| Compound | Symmetry | System | Method | Remark | Result |
|---|---|---|---|---|---|
| one I atom replacing one Si atom 2.7 Å under the Si-terminated (011) face of IrSi | - | b < a < c setting | BEEF-vdW on rescaled rev-vdW-DF2 geometries | the same calculation in rev-vdW-DF2 missed its lab check on pure metals; a whole plane shifted sideways, so it may depend on the slab's size; reference state: a whole plane shifted sideways, so it may depend on the slab's size | segregation energy ΔE_seg referenced to a like site 4.5 Å beneath the surface (negative values favour this site) 0.54 eV |
| cubic Pt | Fm3̄m | Se substituting for Pt at the (111) coherent twin boundary | PBEsol on r2SCAN geometries | not checked against measurements; a lower structure may be missing | segregation energy at the site closest to the fault plane (negative = bound) -0.095 eV |
| cubic ScAl₃ | Pm3̄m | Mo replacing Sc at an intrinsic superlattice stacking fault with (111) fault plane, rigid-body shift (1/3)[1̄1̄2] | RPBE on r2SCAN geometries | not checked against measurements | segregation energy at the site closest to the fault plane (negative = bound) -0.200 eV |
| Ru | P63/mmc | Cu on Ru's site at the I1 stacking fault on (0001) | r²SCAN | not checked against measurements; the reference site may not be converged | segregation energy at the site closest to the fault plane (negative = bound) -0.255 eV |